Computed values

α-cristobalite SiO2(101) with 4.9 single silanols per nm², reaction Y-O-H* + SiCl4 → Y-O-SiCl3* + HCl (next cycle's ligand exchange; following O-H* + YCp3 → O-Y(C5H5)2* + CpH and then O-Y(C5H5)2* + H2O → O-Y(C5H5)(OH)* + CpH and then O-Y(C5H5)(OH)* + H2O → O-Y(OH)2* + CpH; the grafted Y is bonded to three O and one OH of the surface), 1.63 nm² cell
functional: transition-state theory on rev-vdW-DF2//r2SCAN+rVV10
remark: r2SCAN+rVV10 missed its lab check on barriers; a barrierless path may exist; a higher saddle may lie on the way; a surface group had already gained or lost an atom, unlike in the equation; the starting fragment isn't quite the equation's
log10(r/s⁻¹) per free site from the gas at 1 Torr and 200 °C: 3.8
log10(r/s⁻¹) per free site from the gas at 1 Torr and 300 °C: 3.3
log10(r/s⁻¹) per free site from the gas at 1 Torr and 400 °C: 2.9
log10(kf/s⁻¹) at 100 °C starting from the adsorbed pre-reaction complex: 5.4
log10(kf/s⁻¹) at 200 °C starting from the adsorbed pre-reaction complex: 7.1
log10(kf/s⁻¹) at 300 °C starting from the adsorbed pre-reaction complex: 8.2